Computed values

- K2Mg2SbAs (space group Imma): r²SCAN m_e* 0.18 mₑ
- CuMgZnGaS4 (space group I-4): GGA-PBEsol hole eff. mass (directional harmonic avg.) 0.551 mₑ, frequency of the highest optical mode at Γ in the computed cell 371.6 1/cm, mixing enthalpy with respect to I-42m CuZn2GaS4 and I-42m CuMg2GaS4 1.012 meV atom⁻¹
- ordered AlAs0.25P0.25Sb0.5 (space group Pm, No. 6): MACE-MPA-0 (machine-learned potential) mixing enthalpy with respect to R3m Al2AsSb and R3m Al2PSb 0.339 meV atom⁻¹
- Pt3CuAl8 (space group Cmmm), Ga substituting for Al (next to 4 Pt), 1 in 16: GGA-PBE electronic DOS in a window of about ±0.4 eV centered on the Fermi energy 0.367 states/eV per atom
- Ag2NiSn(100) surface (space group P4/nmm, No. 129), 8.4 Å thick: WC vacuum work function 4.48 eV
- ordered Sn0.5Si0.5O2(010) surface (space group Cmmm, No. 65), 12.9 Å thick: WC (remark: doubtful: it includes the strain energy of another functional's geometry) specific surface energy 1.20 J m⁻²
- Ta4NbVN6 (space group P3): GGA-PBEsol cell volume per atom 10.9 Å³/atom
- GaAl2B2N5 (space group R3m, No. 160), C-on-N substitution (CN) (site 3 of 5), 6.67% C-doped: vdW-DF-cx (remark: doubtful) net spin magnetic moment per cell 0.999 Bohr magnetons
- NbW2MoS8 (space group P3m1, No. 156), neutral Nb-on-W antisite defect (NbW) (site 2 of 2), 36-atom supercell, elemental reference states: PET-OMAD-S (machine-learned potential) (remark: doubtful: it includes the strain energy of another functional's geometry) formation energy E_f -0.93 eV
- CuInSnO4 (space group Imma, No. 74), neutral In-on-Cu antisite defect (InCu), 28-atom supercell, elemental reference states: GGA-PBEsol formation energy E_f -1.60 eV
- YScInN3 (space group I4mm, No. 107): GGA-PBE elastic Debye temperature θ_D 569.6 K
- Ge2Si(100) surface (space group Pmn21, No. 31), hydrogen-terminated film, 8.0 Å thick: PW91 calculated smallest direct gap 1.376 eV